First-principles data

single WSe$_2$ sheet on a polar monolayer In$_2$S$_3$ substrate of the α-In$_2$Se$_3$ structure type, 2×2/√3×√3 supercell rotated by 30°, polar layer strained to match, change as the dipole flips from pointing away from WSe$_2$ to pointing toward it; optB86b-vdW (remark: not checked against measurements; rough, as the gap is nearly or fully closed); variation of the out-of-plane electrostatic potential step Δφ (upper vacuum minus lower vacuum): 2.483 V
single HfSe$_2$ sheet on a polar monolayer In$_2$S$_3$ substrate of the α-In$_2$Se$_3$ structure type, 1×1 on 1×1 supercell, polar layer strained to match, on reversing its polarization from pointing away from HfSe$_2$ to pointing toward it; rev-vdW-DF2 (remark: not checked against measurements; rough, as the gap is nearly or fully closed); variation of the out-of-plane electrostatic potential step Δφ (upper vacuum minus lower vacuum): 2.833 V